{"formula": "Si2Ta", "sg": "P6_222", "case": "Fe substituting for Ta at the (0001) stacking fault, with a shift of 1/6[2-1-10]", "xc": "PBEsol on r2SCAN geometries", "remark": "not checked against measurements; this method finds another magnetic state", "ΔE_seg (site adjacent to the fault plane, nearest position, negative = segregation favored) [eV]": 0.422, "ΔE_seg (most favorable site near the fault, negative = segregation favored) [eV]": -0.137}
{"formula": "BN", "sg": "F-43m", "case": "He interstitial at the (111) ISF, charge 0", "xc": "HSE06 on r2SCAN geometries", "remark": "not checked against measurements", "minimum segregation energy over the fault sites (E_seg < 0 when bound) [eV]": -0.742}
{"formula": "Ti in place of one Si atom 0.6 Å below the Ni-terminated δ-Ni2Si(100) surface", "case": "axes b < a < c", "xc": "r2SCAN+rVV10 on rescaled rev-vdW-DF2 geometries", "remark": "the same calculation in rev-vdW-DF2 missed its lab check on pure metals", "energy of the impurity at this site relative to the same kind of site 3.5 Å deep (negative means more stable here) [eV]": 0.31}
{"formula": "WSi2", "sg": "I4/mmm", "case": "Ga on Si's site at the stacking fault on (110), with a shift of 1/4[1-11]", "xc": "r2SCAN", "remark": "not checked against measurements", "ΔE_seg (site adjacent to the fault plane, nearest position, negative = segregation favored) [eV]": -0.147}
{"formula": "SeZn", "sg": "F-43m", "case": "Na_Zn at the (111) CTB, a rotation twin, charge -1", "xc": "PBEsol on r2SCAN geometries", "remark": "not checked against measurements", "dopant segregation energy at the site closest to the fault plane, taken from the side of the polar fault with the lower dopant energy, negative values meaning segregation is favored [eV]": -0.024}
{"formula": "Ru", "sg": "P63/mmc", "case": "Mo on Ru's site at the coherent twin boundary on (10-11)", "xc": "PBEsol on r2SCAN geometries", "remark": "not checked against measurements", "ΔE_seg (smaller-volume site in the fault plane, negative = segregation favored) [eV]": 0.123, "ΔE_seg (most favorable site near the fault, negative = segregation favored) [eV]": -0.213}
{"formula": "CSi", "sg": "F-43m", "case": "Ga_Si at the (111) extrinsic stacking fault, charge -1", "xc": "r2SCAN", "remark": "not checked against measurements", "dopant segregation energy at the site closest to the fault plane, taken from the side of the polar fault with the lower dopant energy, negative values meaning segregation is favored [eV]": 0.098, "minimum segregation energy over sites near the planar fault, for the side of the polar fault on which the defect has the lower energy, negative if bound to the fault [eV]": -0.020}
{"formula": "AsGa", "sg": "F-43m", "case": "Ge_Ga at the (111) extrinsic stacking fault, charge +1", "xc": "HSE06 on r2SCAN geometries (VASP)", "remark": "not checked against measurements; uncertain by about 0.005 eV from the potential step across the fault", "dopant segregation energy at the site closest to the fault plane, taken from the side of the polar fault with the lower dopant energy, negative values meaning segregation is favored [eV]": -0.004, "minimum segregation energy over sites near the planar fault, for the side of the polar fault on which the defect has the lower energy, negative if bound to the fault [eV]": -0.005}
{"formula": "Al", "sg": "Fm-3m", "case": "P substituting for Al at the unstable stacking fault for 1/6[11-2] slip on (111)", "xc": "RPBE on r2SCAN geometries", "remark": "not checked against measurements", "ΔE_seg (site adjacent to the fault plane, nearest position, negative = segregation favored) [eV]": -0.156}
{"formula": "Ir", "sg": "Fm-3m", "case": "Si_Ir at the (111) CTB", "xc": "RPBE on r2SCAN geometries", "remark": "not checked against measurements", "ΔE_seg (site adjacent to the fault plane, nearest position, negative = segregation favored) [eV]": -0.093, "ΔE_seg (most favorable site near the fault, negative = segregation favored) [eV]": -0.099}
{"formula": "Hf in place of one Si atom 1.4 Å below the Si-terminated MnP-type RhSi(011) surface", "case": "axes b < a < c", "xc": "rev-vdW-DF2", "remark": "this method missed its lab check on pure metals; a whole plane shifted sideways, so it may depend on the slab's size; reference state: a whole plane shifted sideways, so it may depend on the slab's size", "energy of the impurity at this site relative to the same kind of site 4.2 Å deep (negative means more stable here) [eV]": -0.09}
{"formula": "C", "sg": "Fd-3m", "case": "Al_C at the (111) CTB, charge -1", "xc": "HSE06 on r2SCAN geometries", "remark": "not checked against measurements", "ΔE_seg (site adjacent to the fault plane, nearest position, negative = segregation favored) [eV]": -0.260, "ΔE_seg (most favorable site near the fault, negative = segregation favored) [eV]": -0.328}
{"formula": "Si", "sg": "Fd-3m", "case": "interstitial potassium at a coherent (111) twin boundary, charge +1", "xc": "r2SCAN (VASP)", "remark": "not checked against measurements", "minimum segregation energy over the fault sites (E_seg < 0 when bound) [eV]": -1.605}
{"formula": "substitutional W at the Si site 0.6 Å below the Co/Si-terminated CoSi(100) surface", "xc": "r2SCAN+rVV10 on rescaled rev-vdW-DF2 geometries", "remark": "the same calculation in rev-vdW-DF2 missed its lab check on pure metals; the slab may have a lower magnetic state", "energy of the impurity at this site relative to the same kind of site 4.4 Å deep (negative means more stable here) [eV]": -0.48}
{"formula": "AlN", "sg": "P6_3mc", "case": "P_N at the PSF on the (11-20) plane, with a shift of 1/2[1-101], charge 0", "xc": "PBEsol on r2SCAN geometries", "remark": "not checked against measurements", "ΔE_seg (site adjacent to the fault plane, nearest position, negative = segregation favored) [eV]": -0.582}
{"formula": "Cu", "sg": "Fm-3m", "case": "Pb on Cu's site at the top of the slip by 1/6[11-2] on (111)", "xc": "r2SCAN", "remark": "not checked against measurements", "ΔE_seg (site adjacent to the fault plane, nearest position, negative = segregation favored) [eV]": -0.186, "change in fault energy per 1% of sites, estimated for a dilute random solid solution [mJ/m²]": -9.7}
{"formula": "GaSb", "sg": "F-43m", "case": "Sb substituting for Ga at the (110) antiphase boundary, charge 0", "xc": "HSE06 on r2SCAN geometries (VASP)", "remark": "not checked against measurements; the reference site may not be converged", "ΔE_seg (site adjacent to the fault plane, nearest position, negative = segregation favored) [eV]": -0.204}
{"formula": "Rh", "sg": "Fm-3m", "case": "interstitial carbon at a coherent (111) twin boundary", "xc": "r2SCAN", "remark": "not checked against measurements", "minimum segregation energy over the fault sites (E_seg < 0 when bound) [eV]": 0.151, "ΔE_seg (most favorable site near the fault, negative = segregation favored) [eV]": 0.024}
{"formula": "Si-terminated IrSi(011) slab with one Ru atom substituted for Si in its uppermost atomic plane", "case": "axes b < a < c", "xc": "r2SCAN+rVV10 on rescaled rev-vdW-DF2 geometries", "remark": "the same calculation in rev-vdW-DF2 missed its lab check on pure metals; reference state: a whole plane shifted sideways, so it may depend on the slab's size", "energy of the impurity at this site relative to the same kind of site 4.5 Å deep (negative means more stable here) [eV]": -0.29}
{"formula": "Ta", "sg": "Im-3m", "case": "W_Ta at the (112) CTB, after sliding sideways from the ideal structure", "xc": "PBEsol on r2SCAN geometries", "remark": "not checked against measurements", "ΔE_seg (site adjacent to the fault plane, nearest position, negative = segregation favored) [eV]": 0.178, "ΔE_seg (most favorable site near the fault, negative = segregation favored) [eV]": 0.027}
{"formula": "InN", "sg": "P6_3mc", "case": "In-site Ti at an IDB* on the (10-10) plane, charge +1", "xc": "r2SCAN", "remark": "not checked against measurements", "ΔE_seg (site adjacent to the fault plane, nearest position, negative = segregation favored) [eV]": -0.048, "ΔE_seg (most favorable site near the fault, negative = segregation favored) [eV]": -0.171}
{"formula": "Ni in place of one Si atom 0.4 Å below the Sc-terminated ScSi(010) surface", "case": "axes c < a < b", "xc": "BEEF-vdW on rescaled rev-vdW-DF2 geometries", "remark": "the same calculation in rev-vdW-DF2 missed its lab check on pure metals; reference state: run without spin, though it may be magnetic", "energy of the impurity at this site relative to the same kind of site 5.4 Å deep (negative means more stable here) [eV]": -0.20}
{"formula": "NTi", "sg": "Fm-3m", "case": "chlorine on a nitrogen site at a coherent twin boundary on (111) passing through the cation plane", "xc": "PBEsol on r2SCAN geometries", "remark": "not checked against measurements; the reference site may not be converged", "ΔE_seg (site adjacent to the fault plane, nearest position, negative = segregation favored) [eV]": -0.128}
{"formula": "GaP", "sg": "F-43m", "case": "As_Ga at the (111) CTB, a rotation twin, charge 0", "xc": "HSE06 on r2SCAN geometries (VASP)", "remark": "not checked against measurements", "ΔE_seg (site adjacent to the fault plane, nearest position, negative = segregation favored) [eV]": -0.049, "ΔE_seg (most favorable site near the fault, negative = segregation favored) [eV]": -0.129}
{"formula": "AlAs", "sg": "F-43m", "case": "As-site Si at the (111) ISF, charge -1", "xc": "r2SCAN", "remark": "not checked against measurements", "dopant segregation energy at the site closest to the fault plane, taken from the side of the polar fault with the lower dopant energy, negative values meaning segregation is favored [eV]": 0.024, "minimum segregation energy over sites near the planar fault, for the side of the polar fault on which the defect has the lower energy, negative if bound to the fault [eV]": -0.002}
{"formula": "W", "sg": "Im-3m", "case": "In substituting for W at the unstable stacking fault for 1/2[1-11] slip on (110)", "xc": "PBEsol on r2SCAN geometries", "remark": "not checked against measurements", "ΔE_seg (site adjacent to the fault plane, nearest position, negative = segregation favored) [eV]": -0.841}
{"formula": "GaN", "sg": "P6_3mc", "case": "interstitial Cu at the (0001) extrinsic stacking fault, charge +1", "xc": "HSE06 on r2SCAN geometries", "remark": "not checked against measurements", "energy of segregation from the guest's lower-energy side of the polar fault to its preferred site within or next to the fault (negative when bound) [eV]": -0.103}
{"formula": "Pt", "sg": "Fm-3m", "case": "Fe substituting for Pt at the unstable stacking fault for 1/6[11-2] slip on (111)", "xc": "RPBE on r2SCAN geometries", "remark": "not checked against measurements", "ΔE_seg (site adjacent to the fault plane, nearest position, negative = segregation favored) [eV]": 0.028, "ΔE_seg (most favorable site near the fault, negative = segregation favored) [eV]": -0.027}
{"formula": "F in place of one Si atom in the top plane of the Si/Ti-terminated Ti5Si3(0001) surface", "case": "F relaxes off the site", "xc": "RPBE on rescaled rev-vdW-DF2 geometries", "remark": "the same calculation in rev-vdW-DF2 missed its lab check on pure metals; metastable, as the impurity lies over 1 eV lower away from the site; reference state: run without spin, though it may be magnetic", "energy of the impurity at this site relative to the same kind of site 5.1 Å deep (negative means more stable here) [eV]": -2.28}
{"formula": "Al3Sc", "sg": "Pm-3m", "case": "Mg replacing Sc at an intrinsic superlattice stacking fault with (111) fault plane, with a shift of 1/3[-1-12]", "xc": "RPBE on r2SCAN geometries", "remark": "not checked against measurements", "ΔE_seg (site adjacent to the fault plane, nearest position, negative = segregation favored) [eV]": -0.247}
{"formula": "Ge", "sg": "Fd-3m", "case": "Ge-site As at the (111) ISF, charge +1", "xc": "PBEsol on rescaled r2SCAN geometries (VASP)", "remark": "not checked against measurements", "ΔE_seg (site adjacent to the fault plane, nearest position, negative = segregation favored) [eV]": -0.032}
{"formula": "Au", "sg": "Fm-3m", "case": "Ge substituting for Au at the unstable stacking fault for 1/6[11-2] slip on (111)", "xc": "r2SCAN", "remark": "not checked against measurements", "ΔE_seg (site adjacent to the fault plane, nearest position, negative = segregation favored) [eV]": -0.054, "change in fault energy per 1% of sites, estimated for a dilute random solid solution [mJ/m²]": -2.3}